At the r2SCAN+rVV10 level, Au(001) on CaF2(110) (fluorite structure) shows a film–substrate separation of 2.74 angstrom.
According to r2SCAN+rVV10, a nickel (001) coating on Ca-terminated calcium zirconate (010) has a film–substrate separation of 2.20 angstrom.
According to r2SCAN+rVV10, a tin (100) coating on rutile-type titanium dioxide (110) has a film–substrate separation of 2.16 angstrom.
At the r2SCAN+rVV10 level, Mo(110) on CaO(001) (rock salt structure) shows a film–substrate separation of 2.52 angstrom.
At the r2SCAN+rVV10 level, a platinum (111) coating on tin dioxide (110) shows a film–substrate separation of 1.82 angstrom.
According to r2SCAN+rVV10, Al3Sc(111) on AlF3(01−12) (rhombohedral trifluoride structure) has a film–substrate separation of 1.87 angstrom.
According to r2SCAN+rVV10, Au(111) on GeO2(100) (rutile structure) has a film–substrate separation of 2.64 angstrom.
At the r2SCAN+rVV10 level, a vanadium (110) coating on zinc aluminate (001) shows a film–substrate separation of 1.43 angstrom.
At the r2SCAN+rVV10 level, a palladium (111) coating on yttrium fluoride (010) shows a film–substrate separation of 2.38 angstrom.
According to r2SCAN+rVV10, W(110) on HfO2(210) (polar orthorhombic hafnia structure) has a film–substrate separation of 1.43 angstrom.
At the r2SCAN+rVV10 level, Cr(110) on HfO2(111) (baddeleyite structure) shows a film–substrate separation of 1.54 angstrom.
At the r2SCAN+rVV10 level, a sodium (110) coating on baddeleyite-type zirconia (−111) shows a film–substrate separation of 1.65 angstrom.
According to r2SCAN+rVV10, Rh(001) on CaCO3(10−14) (calcite structure) has a film–substrate separation of 2.29 angstrom.
According to r2SCAN+rVV10, a Pt3Sn (111) coating on tantalum pentoxide (100) has a film–substrate separation of 2.15 angstrom.
According to r2SCAN+rVV10, a tantalum (110) coating on baddeleyite-type zirconia (001) has a film–substrate separation of 1.38 angstrom.
At the r2SCAN+rVV10 level, a platinum (111) coating on potassium chloride (110) shows a film–substrate separation of 2.59 angstrom.
According to r2SCAN+rVV10, a tin (100) coating on calcium fluoride (110) has a film–substrate separation of 3.04 angstrom.
According to r2SCAN+rVV10, an iridium (111) coating on SnO2-terminated barium stannate (001) has a film–substrate separation of 2.16 angstrom.
According to r2SCAN+rVV10, a silver (111) coating on zinc aluminate (001) has a film–substrate separation of 2.57 angstrom.
According to r2SCAN+rVV10, a silver (111) coating on sodium fluoride (110) has a film–substrate separation of 2.63 angstrom.
At the r2SCAN+rVV10 level, a platinum (001) coating on magnesium oxide (110) shows a film–substrate separation of 2.16 angstrom.
According to r2SCAN+rVV10, a molybdenum (110) coating on magnesium aluminate (001) has a film–substrate separation of 2.32 angstrom.
According to r2SCAN+rVV10, Li(110) on BaO-ended BaZrO3(001) (cubic perovskite structure) has a film–substrate separation of 2.62 angstrom.
According to r2SCAN+rVV10, a titanium nitride (001) coating on rutile-type titanium dioxide (101) has a film–substrate separation of 1.83 angstrom.
At the r2SCAN+rVV10 level, a gold (111) coating on corundum-type gallium oxide (0001) shows a film–substrate separation of 2.46 angstrom.
At the r2SCAN+rVV10 level, a silver (001) coating on rutile-type titanium dioxide (110) shows a film–substrate separation of 1.89 angstrom.
At the r2SCAN+rVV10 level, a cobalt (0001) coating on calcium zirconate (001) shows a film–substrate separation of 1.50 angstrom.
At the r2SCAN+rVV10 level, a silver (001) coating on niobium pentoxide (111) shows a film–substrate separation of 1.97 angstrom.
At the r2SCAN+rVV10 level, Cu(111) on SrO(001) (rock salt structure) shows a film–substrate separation of 2.59 angstrom.
According to r2SCAN+rVV10, a silver (001) coating on calcium fluoride (111) has a film–substrate separation of 2.65 angstrom.
According to r2SCAN+rVV10, a chromium (110) coating on polar orthorhombic hafnia-type zirconia (110) has a film–substrate separation of 1.40 angstrom.
At the r2SCAN+rVV10 level, Pb(111) on BeO(10−10) (wurtzite structure) shows a film–substrate separation of 3.20 angstrom.